First-principles data

Compound & Functional & Remark & Calculated insulator band gap [eV] \\
\hline
a-Ti0.8Ga0.2O1.9/GaAs heterojunction & dielectric-dependent PBE0 & a learned potential made the glass; this method failed its lab check & 4.833 \\